First-principles data

formula  space group  case  theory  result
Ti7Si3  Im-3m  -  r²SCAN  formation energy per atom -0.40 eV/atom
GaSiSb  Imm2  -  r2SCAN+rVV10  calculated bandgap energy 0.42 eV
TiFe4Si3 (112) surface  P4/mmm  spin polarization neglected  r²SCAN  γ_surf 2.58 J m⁻²
TiGeO3  R-3  -  r2SCAN+U+rVV10  volume 13.8 Å^3/atom
Mn6RhAl  Amm2  -  r²SCAN  shear modulus of elasticity 49 GPa; Young's modulus 128 GPa
V2ZnSn2  Amm2  -  r²SCAN  net magnetic moment μ 0.00 μB/atom
YRhOsS5  C2/m  -  r2SCAN+rVV10  mass per unit volume 6.61 g cm⁻³; E_hull (compound itself excluded from the hull) 84 meV/atom; cohesive energy 5.34 eV/atom; D(EF) 0.12 per eV per atom
FePd2Al3  P-3m1  -  r²SCAN  net magnetization μ₀M with unconstrained spin directions 0.00 T; ΔE = E(FM) − E(lowest order, noncollinear included) 77 meV per magnetic atom